RhCs$_2$Cl$_2$Br$_4$ (I4/mmm, No. 139) | PBEsol | net magnetization: 0.10 μB/atom
Cu$_7$Ni$_5$ (Cmmm, No. 65) | BEEF-vdW | net magnetization: 0.09 μB/atom
CoCaSb$_2$ (P4/nmm, No. 129), at 6 GPa | r²SCAN+rVV10 | net magnetization: 0.21 μB/atom
Co$_5$Cu (Cmmm, No. 65) | PBEsol (remark: doubtful) | net magnetization: 1.33 μB/atom
NbCo6Ti5 (Cmmm) | r2SCAN | net magnetization: 0.54 μB/atom
MnAs$_2$Se$_2$ (P$\bar{3}$m1, No. 164) | vdW-DF-cx | net magnetization: 0.48 μB/atom
Ba2FeTaO6 (P4/mmm) | r2SCAN (remark: not the ground state; doubtful: the k-mesh, or the interpolation on it, may be too coarse) | net magnetization: 0.47 μB/atom
FeAs (I41md) | r2SCAN | net magnetization: 1.17 μB/atom
KTlMnSnI6 (R3), on the lattice of TlAgMnSnI6 | LAK | net magnetization: 0.50 μB/atom
Ba2RuZnO6 (Fm-3m) | LDA (remark: not the ground state) | net magnetization: 0.18 μB/atom
cerium fluorosulfide (CeSF) (P4/nmm, No. 129), +0.75% biaxial strain in the (001) plane | HSE06 | net magnetization: 0.33 μB/atom
BaCeCo2O6 (P4/mmm), at 4 GPa | HSE06 (remark: doubtful) | net magnetization: 0.00 μB/atom
MnCo15 (Pm-3m) | r2SCAN | net magnetization: 2.00 μB/atom
CoRb$_2$CsO$_4$ (I$\bar{4}$m2, No. 119) | HSE06 | net magnetization: 0.50 μB/atom
MoNbBa$_2$O$_6$ (Fm$\bar{3}$m, No. 225) | AM05 (remark: not the ground state) | net magnetization: 0.00 μB/atom
MnLiKO$_2$ (C2/m, No. 12), spins alternating (010) planes | r2SCAN | net magnetization: 0.00 μB/atom
GdHO$_2$ (P2$_1$/m, No. 11) | PBEsol+SOC | net magnetization: 1.74 μB/atom
GaZnAu$_4$Ce (P4$_2$/mmc, No. 131) | LDA | net magnetization: 0.08 μB/atom
NiFe$_2$B (I$\bar{4}$, No. 82), +1.5% uniaxial strain along [100] | PBEsol | net magnetization: 0.96 μB/atom
Co$_7$Fe (Fmmm, No. 69) | r2SCAN | net magnetization: 1.93 μB/atom
Au$_2$Pd$_2$AgNi (P3m1, No. 156), on the lattice of NiAgPd2In2 | SCAN+rVV10 | net magnetization: 0.13 μB/atom
SnCuCa$_2$BaSiO$_8$ (P3, No. 143) | r2SCAN | net magnetization: 0.07 μB/atom
Pd$_2$PtFeMn$_2$ (P4mm, No. 99), +1.5% uniaxial strain along [110] | r2SCAN (remark: not the ground state) | net magnetization: 2.12 μB/atom
Co$_5$Pt$_2$Fe$_7$ (P4/mmm, No. 123) | PBEsol | net magnetization: 2.02 μB/atom
Na2RuBr6 (R-3) | PBEsol+SOC | net magnetization: 0.22 μB/atom
VCaSe$_3$ (Pnma, No. 62) | r²SCAN+rVV10 | net magnetization: 0.20 μB/atom
full-Heusler GaCo$_2$Zr (Fm$\bar{3}$m, No. 225), -1% biaxial strain in the (001) plane | rMS-RPBEl | net magnetization: 0.25 μB/atom
MnMoNbV (P4$_2$/mmc, No. 131), on the lattice of VWMoMn | PBEsol | net magnetization: 0.00 μB/atom
CuGdSTe (R$\bar{3}$m, No. 166), -1% uniaxial strain along [0001] | PBEsol | net magnetization: 1.75 μB/atom
Al$_2$Fe$_3$Mn (Cmmm, No. 65), at 2 GPa | vdW-DF2 | net magnetization: 0.24 μB/atom
FeIr4Zn2Sn (P4/mmm) | HSE06 | net magnetization: 0.57 μB/atom
Ni$_3$Fe$_2$Mn$_2$ (R3m, No. 160) | PBEsol | net magnetization: 0.52 μB/atom